Ba₂AlRuO₆ (space group No. 225) by DFT (r2SCAN) -> incompressibility 175 GPa
Mg₆Au₅As (space group No. 71) by DFT (r2SCAN) -> average QTAIM atomic volume of Mg 5.8 Å^3, average QTAIM atomic volume of Au 29.7 Å^3, average QTAIM atomic volume of As 29.9 Å^3
indium(I) tetrafluoroborate (InBF₄) (space group No. 62) by DFT (r2SCAN) -> size of the B NMR quadrupolar coupling CQ 0.180 MHz, maximum boron nuclear quadrupole resonance (NQR) frequency 0.093 MHz
LiGeSe₂ (space group No. 2) by DFT (r2SCAN) -> band-gap shift per unit pressure 4.9 meV/GPa, computed volumetric deformation potential of the energy gap -0.10 eV, computed volume deformation potential of the minimum direct band gap -0.08 eV, inverse volume compressibility 20.7 GPa